DFT results

Q: What does HSE06 give for a neutral Se antisite on the Pt site in TiPtS2Se2 (Pm, No. 6) (supercell size: 24 atoms)?
A: The theoretical maximum gap around the Fermi energy is 1.208 eV and the theoretical HOMO-LUMO gap is 1.208 eV.

Experimentally, undoped TeO2 (α, P41212) has an optical gap of 3.75 eV.
Q: What does HSE06 give for a Br dopant on an O site (next to 1 Te) in gamma-tellurium dioxide (site fraction 1/16) (remark: doubtful: two programs disagree under PBEsol)?
A: The theoretical maximum gap around the Fermi energy is 1.587 eV.

Task: estimate the r2SCAN+D3(BJ)-ATM result for a neutral interstitial O atom in In8Te3Se4S (Pm, No. 6) (supercell size: 32 atoms).
Answer: theoretical maximum gap around the Fermi energy 0.922 eV and theoretical HOMO-LUMO gap 0.922 eV

Task: estimate the r2SCAN+rVV10 result for titanite-type CaGe2O5 (C2/c).
Answer: theoretical maximum gap around the Fermi energy 3.431 eV and theoretical HOMO-LUMO gap 3.431 eV

Q: What does r²SCAN give for Mg3Zn3S4Se2 (P3m1, No. 156)?
A: The theoretical maximum gap around the Fermi energy is 2.577 eV and the theoretical HOMO-LUMO gap is 2.577 eV.

Task: estimate the MS0 result for K2AuP (Cmcm, No. 63).
Answer: theoretical maximum gap around the Fermi energy 1.125 eV and theoretical HOMO-LUMO gap 1.125 eV

Q: What does HSE06 give for the neutral O vacancy (next to 2 Ca and 4 Mg) in Ca3MgO4 (P4/mmm, No. 123) (supercell size: 32 atoms)?
A: The theoretical maximum gap around the Fermi energy is 2.781 eV and the theoretical HOMO-LUMO gap is 1.740 eV.

Task: estimate the HSE12 result for Lu2C3N6 (R32, No. 155).
Answer: theoretical maximum gap around the Fermi energy 5.368 eV and theoretical HOMO-LUMO gap 5.368 eV

Q: What does r²SCAN give for a neutral interstitial H atom in SrCoO6At (P312, No. 149) (supercell size: 27 atoms)?
A: The theoretical maximum gap around the Fermi energy is 0.787 eV and the theoretical HOMO-LUMO gap is 0.787 eV.

Q: What does TM give for Y3ScO6 (Cmc21, No. 36)?
A: The theoretical maximum gap around the Fermi energy is 3.773 eV and the theoretical HOMO-LUMO gap is 3.773 eV.

Q: What does revPBE0 give for a Se dopant on an I site (site 3 of 3) in Ba4PI5 (P-1, No. 2) (site fraction 1/15) (remark: doubtful)?
A: The theoretical maximum gap around the Fermi energy is 2.064 eV.

Q: What does r2SCAN+D3(BJ)-ATM give for a Sb dopant on a Te site (next to 2 Cd and 2 Zn) in CdZn3STe3 (Pmm2, No. 25) (site fraction 1/12) (remark: doubtful: the moment doesn't fit the electron count, so bands are partly filled on this k-mesh)?
A: The theoretical maximum gap around the Fermi energy is 0.457 eV and the theoretical HOMO-LUMO gap is 0.000 eV.

Q: What does HISS give for a Zn dopant on a Cd site in CdSnAsSb (Cc, No. 9) (site fraction 1/8)?
A: The theoretical maximum gap around the Fermi energy is 0.554 eV and the theoretical HOMO-LUMO gap is 0.554 eV.

Q: What does HSE06 give for Hg substituting for Al in ScInAl2N4 (C2/m) (1 in 8)?
A: The theoretical maximum gap around the Fermi energy is 2.348 eV and the theoretical HOMO-LUMO gap is 0.000 eV.

Task: estimate the B3PW91 result for a neutral Ar interstitial in KNaIn2I4 (P2/m) (32-atom cell).
Answer: theoretical maximum gap around the Fermi energy 3.280 eV and theoretical HOMO-LUMO gap 3.280 eV

Task: estimate the HSE06 result for a N dopant on a P site (site 1 of 2) in GaAlPSb (Pm, No. 6) (site fraction 1/8).
Answer: theoretical maximum gap around the Fermi energy 0.473 eV and theoretical HOMO-LUMO gap 0.473 eV